First-principles data

| formula | functional | remark | shortest adatom–Cu bond length at the saddle point of the hop with the lowest activation energy [Å] | adatom z coordinate at the saddle point of the easiest hop, with the clean surface's topmost atom at z = 0 [Å] | Bader charge at the transition state for the most favourable hop [e] | Hirshfeld spin moment (absolute value) of the diffusing adatom at the top of the lowest hopping barrier [μB] |
|---|---|---|---|---|---|---|
| single Cu adatom on the Cu_0.75Pt_0.25 surface alloy on Cu(100) (alloyed in the top layer only) | r²SCAN+rVV10 | the added element's arrangement is assumed | 2.26 | 1.71 | 0.12 | 0.00 |